The (11-20) surface of R8 Ge (space group R-3) (12.5 Å film, hydrogen-capped) was studied in PET-OMAD-S (machine-learned potential), where its surface energy relative to the bulk and H2 molecules equals 0.443 J/m².
Within PBE, the (11-20) surface of SiGe (space group R-3m) (3.9 Å film, hydrogen-capped) (remark: doubtful: it includes the strain energy of another functional's geometry) is found to have a surface energy relative to the bulk and H2 molecules of 0.217 J/m².